First-principles data

When AuFeFBr3 [P1] is calculated with HSE06+D3, the magnetic moment per atom is 0.0 μB/atom.